DFT results

AgAuO4Sc2 (space group Pbcm, orthorhombic), put: acceptor, on: anion, density: 19, kelvin: 700, level: hse06-edges | py-sc-fermi, on r2SCAN+rVV10's energies with HSE06's band edges (remark: for the dopant alone) | log10 of the free hole concentration in cm⁻³ at 700 K: 17.1 | Fermi energy EF above the valence band maximum at 700 K: 0.55 eV
NiAs-type barium oxide (space group P63/mmc, hexagonal), put: acceptor, on: cation, density: 19, kelvin: 700, level: hse06-edges | py-sc-fermi, on r2SCAN's energies with HSE06's band edges | log10 of the free hole concentration in cm⁻³ at 700 K: 17.3 | Fermi energy EF above the valence band maximum at 700 K: 0.46 eV
AgBe2AlO4 (space group P-3m1), put: acceptor, on: anion, density: 19, kelvin: 700, level: hse06-edges | py-sc-fermi, on r2SCAN+rVV10's energies with HSE06's band edges | log10 of the free hole concentration in cm⁻³ at 700 K: 11.4 | Fermi energy EF above the valence band maximum at 700 K: 1.34 eV